When Ca3Pt4Cd8 (Fm-3m, No. 225) is calculated with r2SCAN, the elastic constant (C11) is 105 GPa, the elastic constant (C12) is 77.9 GPa and the elastic constant (C44) is 42.6 GPa.

We ran r2SCAN+U on Co2(SeO3)F2 (Pnma, No. 62) and found that its elastic constant (C44) is 39.6 GPa, its elastic constant (C55) is 38.4 GPa and its elastic constant (C66) is 46.2 GPa.

We ran r2SCAN on LaIrPN (P4/nmm, No. 129) and found that its elastic constant (C11) is 289 GPa, its elastic constant (C12) is 146 GPa, its elastic constant (C13) is 105 GPa, its elastic constant (C33) is 385 GPa, its elastic constant (C44) is 88.7 GPa and its elastic constant (C66) is 148 GPa.

We ran r2SCAN on Sc2Mn3Ni (C2/m, No. 12) and found that its elastic constant (C44) is 50.4 GPa, its elastic constant (C55) is 59.9 GPa, its elastic constant (C66) is 47.4 GPa, its elastic constant (C15) is -16.4 GPa, its elastic constant (C25) is -0.2 GPa and its elastic constant (C35) is -1.6 GPa.

We ran r2SCAN on Zr6TiIn (P4/mmm, No. 123) and found that its elastic constant (C11) is 123 GPa, its elastic constant (C12) is 86.6 GPa, its elastic constant (C13) is 79.0 GPa, its elastic constant (C33) is 129 GPa, its elastic constant (C44) is 55.1 GPa and its elastic constant (C66) is 65.0 GPa.

We ran r2SCAN on Ca8ZnSn2 (C2/m) and found that its elastic constant (C11) is 40.6 GPa, its elastic constant (C12) is 20.0 GPa, its elastic constant (C13) is 15.7 GPa, its elastic constant (C22) is 58.9 GPa, its elastic constant (C23) is 20.0 GPa and its elastic constant (C33) is 40.6 GPa.

When ZrAu4 (I4/m, No. 87) is calculated with r2SCAN, the elastic constant (C11) is 183 GPa, the elastic constant (C12) is 139 GPa, the elastic constant (C13) is 146 GPa, the elastic constant (C33) is 185 GPa, the elastic constant (C44) is 53.1 GPa and the elastic constant (C66) is 49.6 GPa.

When Mg2CrO4 (C2/c, No. 15) is calculated with r2SCAN+U, the elastic constant (C46) is 2.1 GPa.